First-principles data

According to r2SCAN, TaTc in Pm-3m, #221 has a square root of the Fermi-surface average of v_F² of 9.20 10⁵ m/s. At the r2SCAN level, Nb6Cu5Ga2 in P212121 shows a square root of the Fermi-surface average of v_F² of 1.23 10⁵ m/s. At the r2SCAN level, Ti$_{3}$Rh$_{5}$ in Pbam, #55 shows a square root of the Fermi-surface average of v_F² of 3.19 10⁵ m/s. According to r2SCAN, NbPt$_{3}$ in Pmmn, #59 has a square root of the Fermi-surface average of v_F² of 3.82 10⁵ m/s.